DFT results

With PBEsol ΔSCF on r2SCAN geometries, we obtain for a Ti atom (bonded to 3 O at 2.04 to 2.20 Å and 3 N at 2.07 to 2.14 Å; bonded to the added O; in the electrode's outer plane that the polarization points away from) at interstitial O (1.5 Å into the orthorhombic Hf0.5Zr0.5O2 from the electrode's outer plane that the polarization points away from) in a stack of o-phase Hf0.5Zr0.5O2 MIM stack (TiN(111) electrodes, O excess of 5.6 atoms nm⁻²) (remark: atoms' shifts narrowly missed their lab check; one small model of the interface; the oxide has a head-to-head domain wall; includes a wider rearrangement of the stack; atoms move off their sites) a core-level Ti 2p binding-energy shift (relative to the same atom without the defect) of 0.06 eV, an initial-state part of the Ti 2p shift (relative to the same atom without the defect) of 0.07 eV and a final-state (screening) part of the Ti 2p shift (relative to the same atom without the defect) of -0.01 eV.